DFT results

According to r²SCAN, monoclinic YAl2Si2 (C2/m) has a formation energy per atom of -0.30 eV atom⁻¹. According to r²SCAN, double perovskite LiLa2TaO6 has a formation energy per atom of -3.40 eV atom⁻¹. At the GGA-PBEsol level, half-Heusler TaPtGa shows a formation energy per atom of -0.58 eV atom⁻¹. According to r2SCAN+D3(BJ), triclinic Hg3Bi2I2 (P-1) has a formation energy per atom of -0.24 eV atom⁻¹. According to WC, orthorhombic ordered Hf0.25Zr0.75O2 (C222) has a formation energy per atom of -3.58 eV atom⁻¹. At the GGA-PBEsol level, tetragonal Nb2IrPd (P4/mmm) shows a formation energy per atom of -0.45 eV atom⁻¹. According to WC, Sr3CdC4N8 (R-3m) (remark: doubtful: it includes the strain energy of another functional's geometry) has a formation energy per atom of -0.71 eV atom⁻¹. According to r2SCAN+D3(BJ)-ATM, rhombohedral LuSc3O6 (R3) has a formation energy per atom of -3.87 eV atom⁻¹.